Computed values

HSE06 hybrid DFT predicts that Tl2TiWO6 (thallium titanium tungsten oxide) (space group Imma, No. 74) has a theoretical least direct gap of 1.50 eV, a theoretical band gap with spin-orbit coupling of 0.31 eV, a density of 8.59 g/cm³ and an energy above competing phases of 97 meV/atom. HSE06 hybrid DFT gives Gd2Si2O7 (space group P21/c) a theoretical least direct gap of 6.43 eV and a theoretical band gap with spin-orbit coupling of 6.27 eV.